DFT results

compound & case & method & remark & result \\
\hline
a regular Si-Si bond with added H near the interface of SiO2 on relaxed Si0.5Ge0.5(001) & 0.7 Å into the Si0.5Ge0.5 from interface 2 & hybrid DFT (HSE06) & one site in one model; this method missed its lab check & isotropic Si-29 hyperfine coupling of the atom with the most spin (charge state 0) -418.3 MHz \\
C vacancy near the SiO2 interface on both polar faces of 4H-SiC (model 3) & 5.8 Å into the 4H-SiC from interface 2, the C face, (000-1), of 4H-SiC against SiO2, at a site bonded to 4 Si & hybrid DFT (HSE06) & one site in one model; this method missed its lab check & isotropic Si-29 hyperfine coupling of the atom with the most spin (charge state -1) -366.2 MHz \\